Computed values

Task: estimate the r²SCAN result for Ir1 Zn2 Zr3 in P-3m1, trigonal.
Answer: reflectance (450 nm) 45 %, reflectance (550 nm) 56 %, reflectance (633 nm) 57 % and reflectance (650 nm) 58 %

Task: estimate the r²SCAN result for Ga4 In3 Sn4 in Amm2, orthorhombic.
Answer: reflectance (450 nm) 88 %, reflectance (550 nm) 88 %, reflectance (633 nm) 88 % and reflectance (650 nm) 88 %